DFT results

Q: What does HSE06 give for monoclinic (P21/c) Hf0.75Zr0.25O2 with Ca on 3.12% of the cation sites and compensating vacancies on 1.56% of the O sites (stress-free, one quasi-random Hf23Zr8CaO63 cell)?
A: The direction-averaged clamped-strain static permittivity is 17.4, the lowest eigenvalue of the clamped static dielectric tensor is 14.9, the intermediate principal static dielectric constant at constant strain is 18.1 and the largest principal static relative permittivity ε^S is 19.3.

Q: What does r2SCAN+rVV10 give for the band of the bend of SiH bonded to Ge and two Si (mixed with the bend of SiH bonded to three Si; 2 modes per cell) at the reacting site after the step SiHCl3(g) → SiHCl2* + Cl* (at two bonded surface atoms (bare Ge and bare Ge)) on otherwise H-covered Si(110) (1.3 nm² cell) (remark: the product may have lower forms)?
A: The intensity-weighted mean harmonic frequency is 631 cm^-1 and the ν̃_harm with H replaced by ²H is 476 cm^-1.

Task: estimate the transition-state theory on r2SCAN+rVV10 result for the reaction Si-CH3 + CH3OH → Si-OCH3 + CH4 of one molecule with one Si-CH3 bond in a-SiC:H with 42 at.% H (modeled as Si40C44H60) (at a representative 1.88 Å Si–C bond, with the attacked Si coordinated by 4 C, and the leaving C by 3 H and 1 Si at 106°, 108° and 120° to that bond) (remark: not checked against measurements; the glass is a bond-switching model; no tunnelling or back reaction).
Answer: common logarithm of the preexponential factor A in s⁻¹ (T = 900 °C, zero-point contribution included) 13.8

Q: What does optB88-vdW//rev-vdW-DF2 give for the reaction AlCpCl2* → AlCl2* + (Cp)* on Al-terminated NiAl(100) (remark: the same calculation in rev-vdW-DF2 missed its lab check)?
A: The E_a,app (from the gas-phase reactant) is -3.22 eV.

Q: What does r2SCAN molecular dynamics give for the recoil ejection of CuO from the surface of initially bare Cu(111), then modified (added O: 9.1 per nm²) (kick along the outward normal to the group CuO as a whole with ligands that it shared with its neighbours, which has 6 Cu-Cu, 1 Cu-O and 2 O-Cu bonds to the surface and whose Cu lies 0.75 Å below the highest atom, 0.66 nm² cell at 0 K, one trajectory after a recoil of 11.09 eV) (remark: may be off, as the trajectory didn't conserve energy well)?
A: The perpendicular kinetic energy E_⊥ of CuO at 10.03 fs is 9.96 eV, the perpendicular kinetic energy E_⊥ of CuO at 21.1 fs is 8.01 eV, the perpendicular kinetic energy E_⊥ of CuO at 32.97 fs is 6.34 eV, the perpendicular kinetic energy E_⊥ of CuO at 48.4 fs is 4.54 eV, the perpendicular kinetic energy E_⊥ of CuO at 63.94 fs is 3.20 eV and the perpendicular kinetic energy E_⊥ of CuO at 81.58 fs is 2.33 eV.

Q: What does PBEsol on HSE06 geometries give for a pair made of a P-for-Si substitution and a Si-on-Hf antisite defect in tetragonal HfSiO4 in I41/amd, tetragonal (charge 0, spin 1/2, about C1 symmetry, nucleus: P with 4 O at 1.50 to 1.57 Å, part of the defect, 3.39 Å from the atom with the most spin)?
A: The atomic spin population (Voronoi partitioning) is 0.003 electrons.

Q: What does r2SCAN+rVV10 give for the reaction NH2N(CH3)2(g) → NH2* + N(CH3)2* (dissociative adsorption; NH2 goes to the N atom and N(CH3)2 to the Al atom) at two top atoms that face each other across a trough (bare Al and bare N) on clean AlN(10-10) (1.23 nm² cell) (remark: charges from the smooth valence density)?
A: The Bader charge summed over the atoms from the gas phase, transition state is -0.50 e and the Bader charge summed over the atoms from the gas phase, adsorbed products is -0.88 e.

Q: What does ωB97X-D3(BJ) give for the reactant complex of the gas-phase abstraction MoHCp(CO)3 + Cl → MoCp(CO)3 + HCl (doublet state)?
A: The Mo-H bond length (bond that breaks during the reaction) is 1.70 Å, the bond order (Mayer) of the Mo–H bond broken on going from reactants to products is 0.73, the r_Cl–H (bond formed during the reaction) is 2.89 Å and the Mayer bond order of the Cl–H bond formed in the reaction is 0.00.

Q: What does RPBE give for a Si dangling bond (back-bonded to two Ge and one Si) near the HfO2/SiO2/Si0.75Ge0.25(001) interface with Si0.75Ge0.25 strained to Si (0.6 Å into the Si0.75Ge0.25 from interface 4, the lower (001) face of Si0.75Ge0.25 against SiO2, total charge 0, reaction: Si-F → bare Si + F in a nearby bond) (remark: one path at one site in one model; more than one step, with one saddle converged; not checked against measurements)?
A: The E_TS − E_IS is 2.10 eV and the activation energy of the reverse reaction is 0.53 eV.

Q: What does HSE06 on r2SCAN geometries give for an O atom (bonded to 3 Ga; 2.79 Å from the defect) at an O vacancy holding two H (charge 0; as two H on metals; the missing O was bonded to 3 Ga; nearest metals Ga at 1.9 Å, Ga at 2.1 Å, Ga at 2.6 Å, Ga at 3.0 Å and Ga at 3.4 Å) in amorphous Ga-Zn-O with Ga:Zn = 5:1 (remark: such values missed their lab check; a learned potential made the glass)?
A: The ¹⁷O quadrupolar coupling constant C_Q is 5.07 MHz.

Task: estimate the HSE06 result for a pair made of a Ge-for-Si substitution and a S-for-O substitution in alpha-quartz SiO2 (charge -1, spin 1/2, about C1 symmetry, nucleus: Si with 4 O at 1.58 to 1.63 Å, 3.22 Å from the atom with the most spin) (remark: a lower, rearranged state exists; the isotropic part lacks core polarization).
Answer: weakest principal silicon-29 hyperfine coupling -15.5 MHz, intermediate-magnitude principal value of the ²⁹Si hyperfine tensor -15.6 MHz and silicon-29 hyperfine interaction along the principal axis of strongest coupling -18.1 MHz

Q: What does r²SCAN give for a substitutional I atom in Ge?
A: The QTAIM charge of the I atom with the defect in the -1 charge state is -0.29 e.